La2Cu2AsO2Se (P4mm) | DFT-r2SCAN | number of 5d electrons per lanthanum atom in filled states: 1.3 | occupied La 5d band center relative to the Fermi level: -3.89 eV | number of 4f electrons per lanthanum atom in filled states: 0.2 | occupied La 4f band center relative to the Fermi level: -2.92 eV | number of 3d electrons per copper atom in filled states: 9.7 | occupied Cu 3d band center relative to the Fermi level: -2.59 eV